DFT results

Re2Mo2S5Se3 [Pm], [010], [001] shear strain component = +4.5% | PBE+D3(BJ) (remark: doubtful: the cells may differ in a second way, such as a distortion that only some of them made, so their differences needn't come from the stated change) | ⟨dNN⟩ 2.427 Å | minimum distance from Re to its nearest neighbors 2.387 Å | longest Re bond length in the first coordination shell 2.542 Å
Zn2CdMgO4 [P3m1], +2% axial strain along [11-20] at fixed cross-section | DFT-PBE | ⟨dNN⟩ 2.027 Å | minimum distance from Zn to its nearest neighbors 1.998 Å | longest Zn bond length in the first coordination shell 2.052 Å
InGaAlP3 [P3m1], +1.2% shear strain between [1-100] and [0001] | DFT-PBE | ⟨dNN⟩ 2.406 Å | minimum distance from P to its nearest neighbors 2.374 Å | longest P bond length in the first coordination shell 2.577 Å
ice VIII (H2O) [I41/amd], +1.8% shear strain between [110] and [001] | PBE+D3(BJ) | ⟨dNN⟩ 0.991 Å | minimum distance from H to its nearest neighbors 0.990 Å | longest H bond length in the first coordination shell 0.992 Å